| Compound | Symmetry | System | Functional | Result | measured |
|---|---|---|---|---|---|
| orthorhombic MgSnO₃ (magnesium metastannate) | No. 63 | - | DFT (r2SCAN) | computed band gap E_g 2.78 eV | MgSnO3 (phase not stated): optical gap 3.38 eV (film, direct allowed, spray-deposited from 1:1 Mg:Sn solution, annealed at 500 C, Tauc plot) |
| orthorhombic Bi₄Ti₃Ca | No. 69 | tantalum replacing titanium (site 2 of 2), 1 in 12 | DFT (r2SCAN) | density of states within about 0.4 eV of the Fermi energy 0.424 states/eV per atom | - |